Computed values

Within MACE-MPA-0 (machine-learned potential), AlGa₂N₃ (space group Cm) (+1.5% biaxial strain parallel to (100)) is found to have an energy relative to the unstrained cell of 4.990 meV/atom and a mean in-plane stress, positive in tension of 4.663 GPa.
Within DFT-r2SCAN, CsCl-type AlCo (at 6 gigapascals) is found to have a volume of 11 Å³/atom.
Within PET-OMAD-S (machine-learned potential), MgCdZnS3 (space group P3m1) (remark: without LO-TO splitting) is found to have a highest zone-center phonon frequency of 367 cm-1.
Within DFT-PBEsol, BiRu2AsO6 (space group R3) (at 6 GPa) is found to have a change in volume of -4.162 %.
Within PBEsol+D3(BJ), LaSO (space group Cmce) (uniaxially strained by +0.75% along [100]) (remark: doubtful) is found to have a hole mass (harmonic mean over directions) of 0.853 m_e.
WHfTe₄ (space group P2/m) was studied in DFT-r2SCAN (remark: doubtful: it includes the strain energy of another functional's geometry), where its formation energy equals -0.4 eV/atom.
Within PET-OMat-S (machine-learned potential), MnRhAsBi (space group P3m1) is found to have a shear modulus (Hill average) of 24.99 GPa, a Young's modulus (Hill average) of 67.28 GPa, an elastic constant C11 of 96.74 GPa, an elastic constant C12 of 48.65 GPa, an elastic constant C13 of 66.98 GPa and an elastic constant C33 of 105.8 GPa.
Within DFT-PBEsol, Al₂GeSiO₇ (space group Cm) is found to have a formation energy of -2.6 eV/atom.
Within r2SCAN+D3(BJ)-ATM, TiSe₂O₆ (space group P2₁/c) (-3% biaxial strain parallel to (100)) is found to have an energy relative to the unstrained cell of 6.885 meV/atom and a mean in-plane stress, positive in tension of -2.829 GPa.
HfZr2TaN4 (space group P3m1) was studied in DFT-PBE, where its volume equals 12 Å³/atom.
MnS (space group R3̄m) was studied in DFT (LDA), where its net magnetic moment equals 0.0 μB/atom.
Mn4Co4CN (space group P4/mmm) was studied in BLYP, where its net magnetic moment equals 1.4 μB/atom.